DFT-PBEsol predicts that the (101̄0) face of L11 NiCu (4.3 Å film) has a surface energy of 2.32 J/m2.

DFT-PBEsol gives the (100) face of tetragonal ZrAl₃ (8.0 Å film) a work function of 4.31 eV. In the lab, ZrAl3 (phase not stated) shows a work function of 3.31 eV (1400 K, approximate).

DFT-PBE gives the (100) face of PtPdSn₈ intermetallic in C222 (13.1 Å film) a surface energy of 0.68 J/m2.

PBE+D3(BJ) predicts that Al₃InB₂P₂As₄ in C2 has a theoretical band gap of 0.74 eV.

PBEsol+D3(BJ) gives NaAgLi2S2 in P-4m2 (remark: doubtful: it includes the strain energy of another functional's geometry) an energy of mixing from NaLiS and AgLiS in the F-43m structure of 7.759 meV/atom.

r²SCAN+rVV10 predicts that the (112̄0) face of ordered Mg₀.₅Zn₀.₅O in P3m1 (9.9 Å film) has an ionization energy of 5.99 eV.

DFT (LDA) predicts that willemite-II Si₃N₄ (remark: doubtful) has a hole mass (harmonic mean over directions) of 1.308 m_e.

DFT-r2SCAN predicts that B2 CuPd in Pm3̄m (remark: doubtful) has a density of states within about 0.4 eV of the Fermi level of 0.581 states/eV per atom.

DFT-PBE predicts that nickel oxide (NiO) in Fm3̄m (remark: not the ground state) has a theoretical band gap of 0.00 eV. In the lab, it shows a band gap of 4.0 eV (NaCl type).

DFT-PBEsol predicts that the (001) surface of Pb3S2Se in Immm (12.7 Å film) has an ionization energy of 4.47 eV.

GFN1-xTB (tight binding) predicts that a neutral germanium vacancy (V_Ge) (site 2 of 2) in Si₃CGe₂ in P3m1 (24-atom cell) has a density of states within about 0.4 eV of the Fermi level of 0.235 states/eV per atom.

PBEsol+D3(BJ) predicts that the (110) surface of CaGeN2 in I-42d (7.7 Å film) has an ionization energy of 4.59 eV.